Simulation summary

orthorhombic strontium copper phosphide (Sr2Cu3P4) (Ibam, #72) / r2SCAN meta-GGA / ε″ (interband, 0.5 eV) 7.0 / ε″ (interband, 0.75 eV) 3.1 / ε″ (interband, 1 eV) 2.7 / ε″ (interband, 1.25 eV) 3.3 / ε″ (interband, 1.5 eV) 5.1 / ε″ (interband, 2 eV) 8.5
orthorhombic Hf-Ni-Pd compound HfNiPd (Amm2, #38) / r2SCAN meta-GGA / ε″ (interband, 0.5 eV) 43 / ε″ (interband, 0.75 eV) 29 / ε″ (interband, 1 eV) 22 / ε″ (interband, 1.25 eV) 21 / ε″ (interband, 1.5 eV) 25 / ε″ (interband, 2 eV) 20
orthorhombic Sc-Ru-In compound Sc2Ru2In (Immm, #71) / r2SCAN meta-GGA / ε″ (interband, 0.5 eV) 40 / ε″ (interband, 0.75 eV) 30 / ε″ (interband, 1 eV) 29 / ε″ (interband, 1.25 eV) 33 / ε″ (interband, 1.5 eV) 28 / ε″ (interband, 2 eV) 21
tetragonal lanthanum iridium zinc germanide (La2Ir3ZnGe4) (P-4m2, #115) / r2SCAN meta-GGA / ε″ (interband, 0.5 eV) 66 / ε″ (interband, 0.75 eV) 51 / ε″ (interband, 1 eV) 30 / ε″ (interband, 1.25 eV) 31 / ε″ (interband, 1.5 eV) 21 / ε″ (interband, 2 eV) 12
tetragonal Pt-In-Bi compound Pt6InBi (P4/mmm, #123) / r2SCAN meta-GGA / ε″ (interband, 0.5 eV) 18 / ε″ (interband, 0.75 eV) 23 / ε″ (interband, 1 eV) 29 / ε″ (interband, 1.25 eV) 33 / ε″ (interband, 1.5 eV) 38 / ε″ (interband, 2 eV) 37
cubic La-Pd-In compound La4Pd12In (Im-3m, #229) / r2SCAN meta-GGA / ε″ (interband, 3 eV) 17 / ε″ (interband, 5 eV) 9.3
cubic scandium gallium oxide (Sc3GaO) (Pm-3m, #221) / r2SCAN meta-GGA / ε″ (interband, 3 eV) 11 / ε″ (interband, 5 eV) 9.3
hexagonal scandium manganese boride (ScMnB4) (P6/mmm, #191) / r2SCAN meta-GGA / ε″ (interband, 3 eV) 11 / ε″ (interband, 5 eV) 7.9